Crystal, Symmetry, Case, Functional, Result
Fr2PtH2, I4/mmm, -, DFT (PBEsol), theoretical minimum vertical band gap 1.271 eV
PdAuAgCu, P4mm, "Zn substituting for Au, 1 in 8", DFT (PBEsol), substitution energy E_sub -0.29 eV